{"compound": "Si vacancy near the SiO2/relaxed Si0.5Ge0.5(001) interface", "system": "in the Si0.5Ge0.5, 4.9 Å away from interface 2, site bonded to 2 germanium and 2 silicon atoms", "method": "DFT (r2SCAN)", "remark": "one site in one model; one charge is only metastable; the defect moves or rebonds away from this site; a nearby site is lower; a lower state of another sort isn't counted; its rebonding leaves an atom further out short of a bond; the same calculation in HSE06 missed its lab check", "E(-1/-2) − E_V, with E_V of Si0.5Ge0.5 [eV]": -0.26}